Computed values

| Formula | Space group | System | Method | Result |
|---|---|---|---|---|
| Ag2Tl2AsCl | Pmn21 | -2% uniaxial strain along [001] | PBE | calculated energy band gap 0.00 eV |
| TiPt3Al8 | C222 | - | PET-OMat-S (machine-learned potential) | volume per atom 17.0 Å³ per atom |